| crystal | symmetry | system | method | remark | result |
|---|---|---|---|---|---|
| gas-phase DEA pathway of TiCl(OH) with TiCl⁻ as the ionic fragment and OH as the neutral fragment | - | - | B2GP-PLYP-D3(BJ)//ωB97X-D3(BJ) | not checked against measurements | thermochemical threshold energy at 0 K 4.21 eV |
| gaseous RhCp(C2H4)2⁺ | - | doublet, cation of: (cyclopentadienyl)bis(ethylene)rhodium | ωB97X-D3(BJ) | - | zero-point energy 5.304 eV |
| TiAl | P4/mmm | F trapped at a vacancy of Ti | r2SCAN+rVV10 on rescaled r2SCAN geometries | not checked against measurements; run without spin, though r2SCAN would give the crystal moments | log10 of the vacancies per host atom needed to trap half of the F (100 °C) -15.8; log10 of the vacancies per host atom needed to trap half of the F (400 °C) -9.2; log10 of the vacancies per host atom needed to trap half of the F (800 °C) -6.2 |
| germanium | - | hydrogen–tin defect pair (Hᵢ–Sn_Ge), spin state with total moment 0 μB for defect charge +1 and 1 μB for defect charge 0, metastable form of the defect at charge +1 | HSE06 + one-dimensional multiphonon theory | one charge is never the lowest (negative U); the pair isn't bound at some charges; one charge would lose its carrier to a band; such values missed their lab check badly, and real capture can be far faster | direct multiphonon capture cross-section at 300 K (hole capture at charge 0) 7.9e-16 cm²; direct multiphonon capture cross-section at 150 K (hole capture at charge 0) 4.2e-17 cm²; direct multiphonon capture cross-section at 450 K (hole capture at charge 0) 1.8e-15 cm²; direct multiphonon capture coefficient at 300 K (hole capture at charge 0) 1.5e-08 cm³/s; activation energy of the capture cross-section near 300 K (hole capture at charge 0) 0.07 eV |
| β-Si3N4(0001) with 6.0 F and 6.0 NH per nm² | - | O atom (in C4H10AlO; bonded to C and Al) of reacted AlMe2(OiPr) (split into C4H10AlFO (with F from the slab, on F) and CH3 (on Si)), coverage 0.67 per nm² | r2SCAN ΔSCF on r2SCAN+rVV10 geometries | its lab check passed, but had no case like this; other products may be lower | core-level O 1s binding energy (from the vacuum level of the adsorbate-free surface, calibrated to one measured line) 536.05 eV |
| orthorhombic Ni₅Al₃ | Cmmm | with b the longer of the a and b axes | RPBE | not checked against measurements | product ρλ of resistivity and mean free path (constant mean free path, along a) 11.6 ×10⁻¹⁶ Ω m²; product ρλ of resistivity and mean free path (constant mean free path, along b) 17.5 ×10⁻¹⁶ Ω m²; product ρλ of resistivity and mean free path (constant mean free path, along c) 11.3 ×10⁻¹⁶ Ω m²; product ρλ of resistivity and mean free path (constant mean free path, averaged over directions) 12.9 ×10⁻¹⁶ Ω m² |
| a-Al₂O₃-coated a-InGaZn₄O₇ | - | Zn atom (bonded to 6 O at 1.93 to 2.29 Å; 0.1 Å into the amorphous Al2O3 from the interface) in a stack | PBEsol ΔSCF on HSE06 geometries | atoms' shifts narrowly missed their lab check; one small model of the interface; includes this model's interface dipole | core-level Zn 2p binding-energy shift (relative to the mean line inside the amorphous InGaZn4O7) -0.32 eV; initial-state part of the Zn 2p shift (relative to the mean line inside the amorphous InGaZn4O7) -0.72 eV; final-state (screening) part of the Zn 2p shift (relative to the mean line inside the amorphous InGaZn4O7) 0.40 eV |
| gas-phase dissociation Ti(C5Me5)⁻ → Ti⁻ + C5Me5 | - | - | ωB97M-V//ωB97X-D3(BJ) | not checked against measurements; a ground state's spin is unsure | dissociation energy at 0 K 3.64 eV |
| gaseous SiCl2(NCO) | - | name: dichloro(isocyanato)silicon | ωB97M-V//ωB97X-D3(BJ) | not checked against measurements | vertical ionization energy 8.85 eV; adiabatic ionization energy 7.51 eV; vertical electron affinity 1.93 eV; adiabatic electron affinity 3.00 eV; anion vertical detachment energy 3.83 eV |
| P42/nmc-phase ZrO₂ with 6.25% Gd and 3.12% Ge cation substitution, compensated by vacancies on 1.56% of the O sites | - | σ = 0, single SQS configuration, Zr₂₉Gd₂GeO₆₃ | DFT-PBEsol | the same calculation in r2SCAN+rVV10 missed its lab check | energy relative to the polar Pca21 phase -29.0 meV per formula unit |
| an isolated pair of neutral H and Xe atoms | - | lowest electronic state found, relative to the separate atoms | scalar-relativistic LDA | not checked against measurements | interaction energy (1.2 Å apart) 6.735 eV; interaction energy (1.3 Å apart) 4.589 eV; interaction energy (1.4 Å apart) 3.154 eV; interaction energy (1.5 Å apart) 2.176 eV; interaction energy (1.6 Å apart) 1.499 eV; interaction energy (1.8 Å apart) 0.685 eV |
| reaction Co(CH3CH(CH2)NC(CH3)NCH(CH3)CH3)(iPr-amd)* → Co(iPr-amd)* + CH3CH(CH2)NC(CH3)NCH(CH3)CH3* on Co(0001) | - | iPr-amd: N,N'-diisopropylacetamidinate | harmonic transition-state theory on rev-vdW-DF2 | this method missed its lab check on barriers; the barrier may be far too high, as the path may not begin at the reactant's lowest pose; no saddle was found on the path | log10 of the forward rate constant in s⁻¹ (200 °C) 1.7; log10 of the forward rate constant in s⁻¹ (300 °C) 3.9; log10 of the forward rate constant in s⁻¹ (400 °C) 5.5; log10 of the backward rate constant in s⁻¹ (300 °C, per site at unit coverages) 1.1 |
| gas-phase reaction B(NEt2)3 + HF → BF(NEt2)2 + HNEt2 | - | - | transition-state theory on PBE0-D3(BJ) | not checked against measurements; the barrier from the reactants' complex may be much higher | log10 of the rate per molecule in s⁻¹ under 100 Pa of the co-reactant (200 °C) -1.8; log10 of the rate per molecule in s⁻¹ under 100 Pa of the co-reactant (300 °C) -0.9; log10 of the rate per molecule in s⁻¹ under 100 Pa of the co-reactant (400 °C) -0.3 |
| chlorine interstitial defect in a-In-Zn-O, In/Zn = 1/1 | - | mean across sites, E_F at CBM, reservoir ½Cl₂ | DFT-r2SCAN | a learned potential made the glass; not checked against measurements | formation energy (charge -1) -0.52 eV |
| Pca2₁ HfO₂ with an uncompensated oxygen-vacancy concentration of 1.56% of the O sublattice | - | epitaxially constrained to the polar phase's -2% biaxially strained (001) plane, in its own most stable orientation, Hf₃₂O₆₃ cell | HSE06 on r2SCAN+rVV10 geometries | not checked against measurements | calculated band gap (counting any defect levels) 2.8 eV |
| gaseous SiH2 | - | name: silylene | CCSD(T)//ωB97X-D3(BJ) | - | vertical ionization energy 9.52 eV; adiabatic ionization energy 9.10 eV; adiabatic electron affinity 1.07 eV |
| bare Al(111) | - | reacted CF2 (split into CF (on Al) and F (on Al)), coverage 0.91 per nm² | r2SCAN on r2SCAN+rVV10 geometries | other products may be lower | work function with the adsorbate 4.79 eV |
| O-site N dopant in a-In₂O₃ | - | O site, pre-defect bonds to In of 2.09/2.10/2.17 Å, E_F = E_C, vs. ½N₂ and ½O₂ | HISS | a learned potential made the glass; not checked against measurements, and a related check on crystals missed; a single hole may be bound too weakly; one site in one model | formation energy (charge 0) 4.44 eV |
| cubic diamond (carbon) | - | carbon self-interstitial (Cᵢ), charge -1, spin 1/2, about C2v symmetry, nucleus: C with 4 C at 1.50 to 1.55 Å, 3.53 Å from the atom with the most spin, mean of 4 alike | r2SCAN on HSE06 geometries | in a test radical the isotropic part was over 25% off the all-electron value | isotropic ¹³C hyperfine coupling a 13.1 MHz; axial ¹³C hyperfine coupling b (A∥ = a + 2b) 1.30 MHz |
| dissociative electron attachment to gas-phase GaCl₂I yielding Cl⁻ and GaClI | - | - | PBE0-D3(BJ)//ωB97X-D3(BJ) | not checked against measurements | thermochemical threshold energy at 0 K 0.45 eV |
| Al-doped rutile TiO₂ with 2 Al replacing Ti and 1 O vacancy per 16 formula units | - | lowest-energy configuration found, (110) film strained 50% of the way to the MoO₂ lattice, space group Cm, ideal rutile axes with a ≤ b | PBEsol on r2SCAN+rVV10 geometries | this method missed its lab check; the rutile cell can't hold a distortion that may lower it; for one orientation of the dopants | optical permittivity along a 6.03; optical permittivity along b 6.03; optical permittivity along c 7.58 |
| (0001) face of ruthenium with atomic oxygen adsorbed in one of every four hcp hollows (2×2 periodicity) | - | reaction Hf(NMe2)4 → Hf(NMe2)3* + NMe2* (Hf(NMe2)4 = tetrakis(dimethylamido)hafnium), simulation cell cross-section 1.01 nm² | RPBE//r2SCAN+rVV10 | not checked against measurements | reaction energy (from the separated reactants to the adsorbed products, with the surface annealed) 0.86 eV |
| dissociative electron attachment to gas-phase SnCl₃(NC₄H₈) forming NC₄H₈⁻ and SnCl₃ | - | ligand: pyrrolidino | B2GP-PLYP-D3(BJ)//ωB97X-D3(BJ) | not checked against measurements | thermochemical threshold energy at 0 K 2.02 eV |
| clean Ge(001)-(2×1) | - | reaction GeH4(g) → GeH3* + H* (dissociative adsorption; GeH3 goes to the Sn atom and H to the Ge atom) at neighbouring atoms of two dimers in one row (bare Ge and bare Sn), periodic surface cell, 2.56 nm² | transition-state theory on HSE06-D3(BJ)//r2SCAN+rVV10 | r2SCAN+rVV10 missed its lab check on barriers | log10 of the rate of crossing the barrier in s⁻¹ (from the gas at 1 Torr, per free site, 300 °C) -0.4; log10 of the rate of crossing the barrier in s⁻¹ (from the gas at 1 Torr, per free site, 400 °C) 0.1; log10 of the rate of crossing the barrier in s⁻¹ (from the gas at 1 Torr, per free site, 500 °C) 0.5; log10 of the rate constant of crossing the barrier in s⁻¹ (from the adsorbed state, 300 °C) 5.1; log10 of the rate constant of crossing the barrier in s⁻¹ (from the adsorbed state, 400 °C) 6.1; log10 of the rate constant of crossing the barrier in s⁻¹ (from the adsorbed state, 500 °C) 6.9 |
| bond-breaking step that turns adsorbed CH₃CHC into adsorbed CH₃CC plus hydrogen adatom on Al/Co-terminated CoAl(110) | - | - | r2SCAN+rVV10//rev-vdW-DF2 | not checked against measurements; the slab's lower magnetic state isn't used | reaction energy (each species adsorbed separately) -0.23 eV |
| unsupported (011) nanosheet comprising 4 cationic layers of m-Hf₀.₅Zr₀.₅O₂ (P21/c) | - | clean surfaces, Hf and Zr occupying alternate lattice planes | r2SCAN+rVV10 | not checked against measurements | mean bond length of O bound to 2 cations (at the surface) 1.97 Å; mean Bader charge of O bound to 2 cations (at the surface) -1.21 e; mean bond length of O bound to 3 cations (at the surface) 2.12 Å; mean Bader charge of O bound to 3 cations (at the surface) -1.32 e |
| zirconium-doped wurtzite Al₀.₇₅Sc₀.₂₅N (12.5% of the cation sites) with 4.17% compensating cation vacancies | - | σ = 0, single SQS configuration, Al₂₈Sc₁₂Zr₆N₄₈ | DFT (LDA) | not checked against measurements | lattice constant a 3.321 Å; lattice constant c 4.759 Å |
| tetragonal Re₂Al | I4/mmm | interstitial oxygen atom (Oᵢ) | DFT-r2SCAN | - | relaxation volume (216-site supercell) 6.4 Å³; distance from the defect atom to the nearest Al atom 1.79 Å; Bader charge of the O defect atom -1.59 e |
| α-alumina | R3̄c | tungsten atom occupying an aluminum lattice site (W_Al), q = +3, without phonon-carrier scattering, orientational average | r2SCAN + T-matrix and Boltzmann transport | this method missed its lab check on dopants that give free carriers; the defect's scattering is probably a little low | threshold defect concentration (lowering the lattice thermal conductivity at 300 K by 10%) 1e+19 cm⁻³; threshold defect concentration (lowering the lattice thermal conductivity at 300 K by 50%) 1.7e+20 cm⁻³ |
| surface reaction Ir(CH₂CHCH₂)₃(ads) + O(ads) → Ir(CH₂CHCH₂)₂(CH₂CCH₂)(ads) + OH(ads) on Ir(111) | - | - | harmonic transition-state theory on RPBE//rev-vdW-DF2 | a lower path, on which other bonds change too, may exist | log10 of the forward rate constant in s⁻¹ (200 °C, per site at unit coverages) 0.7; log10 of the forward rate constant in s⁻¹ (300 °C, per site at unit coverages) 2.8; log10 of the forward rate constant in s⁻¹ (400 °C, per site at unit coverages) 4.4; log10 of the backward rate constant in s⁻¹ (300 °C, per site at unit coverages) -9.4 |
| bare NiAl(110) | - | surface Ni atom (bonded to 6 Al and 4 Ni, and to Cl of the adsorbate; 0.2 Å below the adsorbate-free surface's top heavy atom; one of 2 alike) beside reacted Si2Cl6 (split into Cl5Si2 (on Ni) and Cl (on Al and Ni)), coverage 1.08 per nm² | r2SCAN+rVV10 | other products may be lower | shortest bond length Ni-Al 2.38 Å; longest bond length Ni-Al 2.60 Å; shortest bond length Ni-Ni 2.78 Å; longest bond length Ni-Ni 2.87 Å; bond length Ni-Cl (to the adsorbate) 2.46 Å |
| vacuum-separated ZrO₂ (110) slab containing 6 cation planes and constructed from the tetragonal structure (space group P42/nmc) | - | Miller indices referred to a 3.6 × 3.6 × 5.2 Å cell, NH substituted for O, 2 per 26 Å² surface cell on each side | HSE06 on r2SCAN+rVV10 geometries | not checked against measurements; it may have no barrier to the lower form; sensitive to the arrangement of H; only metastable | magnitude of the difference between its faces' vacuum levels 0.01 eV; change in ionisation energy from the bare film (from the bulk band edge, mean of both faces) -2.01 eV |